Q: What does r2SCAN give for CuHfY [I4/mmm, no. 139]?
A: The DOS(E_F) (with SOC) is 0.38 per eV per atom and the cohesive energy per atom with spin-orbit coupling (SOC) is 4.76 eV atom⁻¹.

Task: estimate the r2SCAN+rVV10 result for Pt3SnBi5 [P2/m].
Answer: DOS(E_F) (with SOC) 0.29 per eV per atom

Task: estimate the r2SCAN result for Fe₄HfMg [F-43m, no. 216].
Answer: DOS(E_F) (with SOC) 1.13 per eV per atom and cohesive energy per atom with spin-orbit coupling (SOC) 4.39 eV atom⁻¹

Q: What does r2SCAN give for BaYbIr2N2 [P-4m2]?
A: The DOS(E_F) (with SOC) is 0.97 per eV per atom.

Task: estimate the r2SCAN result for Pd8Pt2Sb [C2/m].
Answer: DOS(E_F) (with SOC) 0.94 per eV per atom

Q: What does r2SCAN+rVV10 give for Hf₂UNa₂Te₆ [C2/m, no. 12]?
A: The DOS(E_F) (with SOC) is 0.35 per eV per atom.

Q: What does r2SCAN+rVV10 give for SnIn₄Te₅ [I4/mmm, no. 139]?
A: The DOS(E_F) (with SOC) is 0.50 per eV per atom.

Task: estimate the r2SCAN result for LaPt2Si2 [P21/c].
Answer: DOS(E_F) (with SOC) 0.37 per eV per atom and cohesive energy per atom with spin-orbit coupling (SOC) 5.87 eV atom⁻¹

Task: estimate the r2SCAN result for GaPt [P6₃/mmc, no. 194].
Answer: DOS(E_F) (with SOC) 0.24 per eV per atom

Q: What does r2SCAN give for BiZn₂La₅ [I4/mcm, no. 140]?
A: The DOS(E_F) (with SOC) is 0.74 per eV per atom.

Task: estimate the r2SCAN result for Mn₂VTa [P4/mmm, no. 123].
Answer: DOS(E_F) (with SOC) 0.23 per eV per atom and cohesive energy per atom with spin-orbit coupling (SOC) 4.75 eV atom⁻¹

Q: What does r2SCAN give for BiZnAu₄La₂ [P-3m1, no. 164]?
A: The DOS(E_F) (with SOC) is 0.32 per eV per atom.

Q: What does r2SCAN give for Cu₂PtLa₈ [C2/m, no. 12]?
A: The DOS(E_F) (with SOC) is 0.88 per eV per atom and the cohesive energy per atom with spin-orbit coupling (SOC) is 4.25 eV atom⁻¹.

Task: estimate the r2SCAN result for PtMg₂SrGe [I4mm, no. 107].
Answer: DOS(E_F) (with SOC) 0.39 per eV per atom

Q: What does r2SCAN give for SnAuMg₂ [P4/mmm, no. 123]?
A: The DOS(E_F) (with SOC) is 0.31 per eV per atom.

Q: What does r2SCAN+rVV10 give for Ti₂CTe₂ [P-3m1, no. 164]?
A: The DOS(E_F) (with SOC) is 0.85 per eV per atom.